[r2SCAN+rVV10] AlMe3 adsorbed on hydroxylated monoclinic HfO2(001), with 7.6 bridging OH per nm², adsorbed as the whole molecule, 0.95 per square nanometre (remark: not checked against measurements; counts from the monomer, though the vapour can be largely dimers): adsorption energy (negative if bound) = -1.81 eV
[ωB97X-D3(BJ)] gaseous ReMe4⁺, triplet, cation of: tetramethylrhenium: Re–C interatomic distance (central atom to ligand) = 2.018 Å, minimum bond angle θ(C–Re–C) = 109 °, largest C–Re–C bond angle = 110 °